r2SCAN+rVV10 gives cubic francium sodium dysprosium iodide (Fr2NaDyI6) (space group Fm-3m) an electron density-of-states effective mass of 4.3 m0, a conduction band effective density of states Nc at room temperature of 2.2e+20 cm⁻³, a splitting between the lowest and second-lowest conduction bands of 0.00 eV, a hole effective mass mp* of 1.3 m0, a mh* (DOS) of 5.4 m0 and an effective density of states in the valence band at room temperature of 3.1e+20 cm⁻³. r²SCAN predicts that tetragonal Zr-Pd-In compound Zr3PdIn4 (space group P4/mmm) has a Zr-4d N(EF) per eV per Zr atom of 0.82, a Pd-4d N(EF) per eV per Pd atom of 0.15, an In-5s N(EF) per eV per In atom of 0.022 and an In-5p N(EF) per eV per In atom of 0.17. r²SCAN gives tetragonal Pd-Pt-Sn compound Pd15PtSn4 (space group P4/mmm) a ρλ product along the least favorable axis of 51.4 ×10⁻¹⁶ Ω m². r²SCAN gives Ca8Ag2Bi (space group C2/m) a closest Ca–Ag contact distance of 3.07 Å and a closest Ca–Bi contact distance of 3.37 Å.